r2SCAN with a full core hole gives an O atom (neighbours Ga at 1.86 Å (which has 4 O), Ga at 1.86 Å (4 O), Ga at 1.88 Å (4 O)) in low-density amorphous structure of InGaZnO₄ at 5.24 grams per cubic centimetre (defect-free quenched configuration #7, spectral broadening 1 eV, measured ZnO peak used as the energy calibration standard) (remark: such values missed their lab check; a learned potential made the glass) an O K-edge XANES onset energy at σ = 0.25 Mb of 533.14 eV, an intensity-weighted mean energy of the O K-edge absorption (528–548 eV) of 539.02 eV, an O K-edge NEXAFS peak position (1st of 2) of 535.9 eV and an O K-edge photoabsorption peak location (no. 2 of 2) of 537.7 eV.